Computed values

rhombohedral Po; r²SCAN+rVV10; real part of the relative permittivity at 633 nm: -30; Im(ε) at 633 nm: 1.7
SrAu2In (space group P63/mmc); r2SCAN; real part of the relative permittivity at 633 nm: -9.4; Im(ε) at 633 nm: 7.0
RuIrZn (space group I4mm); r2SCAN; real part of the relative permittivity at 633 nm: 0.67; Im(ε) at 633 nm: 32
La<sub>3</sub>HfPd<sub>12</sub> (space group P4/mmm); r2SCAN; real part of the relative permittivity at 633 nm: 27; Im(ε) at 633 nm: 20
Y<sub>2</sub>InAs (space group R-3m); r²SCAN+rVV10; real part of the relative permittivity at 633 nm: 6.4; Im(ε) at 633 nm: 13
BaAgZnGe<sub>2</sub> (space group I-4m2); r2SCAN; real part of the relative permittivity at 633 nm: 3.3; Im(ε) at 633 nm: 16
ordered Cu<sub>3</sub>Ga<sub>0.75</sub>Al<sub>0.25</sub> (space group P4/mmm); r2SCAN; real part of the relative permittivity at 633 nm: -9.4; Im(ε) at 633 nm: 9.0
MgAg2 (space group Cmcm); r2SCAN; real part of the relative permittivity at 633 nm: -20; Im(ε) at 633 nm: 5.0
MgHfCoPt (space group F-43m); r2SCAN; real part of the relative permittivity at 633 nm: 5.1; Im(ε) at 633 nm: 18
GaV<sub>2</sub>O<sub>4</sub> (space group I4<sub>1</sub>/amd); r²SCAN+U; real part of the relative permittivity at 633 nm: 4.2; Im(ε) at 633 nm: 0.05
Ag<sub>3</sub>ZnIn<sub>2</sub> (space group C2/c); r2SCAN; real part of the relative permittivity at 633 nm: -22; Im(ε) at 633 nm: 27
Zr<sub>2</sub>Pd<sub>9</sub>In (space group I4mm); r2SCAN; real part of the relative permittivity at 633 nm: 14; Im(ε) at 633 nm: 33
SrPtZn<sub>2</sub> (space group Cmcm); r2SCAN; real part of the relative permittivity at 633 nm: -12; Im(ε) at 633 nm: 16
TiIrPdZn (space group I-4m2); r2SCAN; real part of the relative permittivity at 633 nm: 8.3; Im(ε) at 633 nm: 26
Mg14SiBi (space group P-6m2); r2SCAN; real part of the relative permittivity at 633 nm: -32; Im(ε) at 633 nm: 25
SrRh<sub>4</sub>As<sub>3</sub> (space group P4/mmm); r2SCAN; real part of the relative permittivity at 633 nm: -1.4; Im(ε) at 633 nm: 18
NdCuAl (space group P-62m); r2SCAN; real part of the relative permittivity at 633 nm: 0.62; Im(ε) at 633 nm: 23
FeNiRuGe (space group F-43m); r2SCAN; real part of the relative permittivity at 633 nm: 13; Im(ε) at 633 nm: 21
ScNi<sub>8</sub>P<sub>2</sub> (space group C2/m); r2SCAN; real part of the relative permittivity at 633 nm: -6.4; Im(ε) at 633 nm: 19
NiPdSe<sub>4</sub> (space group P2/m); r²SCAN+rVV10; real part of the relative permittivity at 633 nm: -7.7; Im(ε) at 633 nm: 27
PbFe(BO<sub>3</sub>)<sub>2</sub> (space group R-3); r²SCAN+U; real part of the relative permittivity at 633 nm: 6.1; Im(ε) at 633 nm: 6.0
CaYNi<sub>4</sub>Sn<sub>2</sub> (space group P-6m2); r2SCAN; real part of the relative permittivity at 633 nm: -2.8; Im(ε) at 633 nm: 11
Mo3Ga8 (space group C2/m); r2SCAN; real part of the relative permittivity at 633 nm: 24; Im(ε) at 633 nm: 19
Y<sub>3</sub>Sc<sub>4</sub>S<sub>8</sub> (space group C2/m); r2SCAN; real part of the relative permittivity at 633 nm: -1.4; Im(ε) at 633 nm: 1.5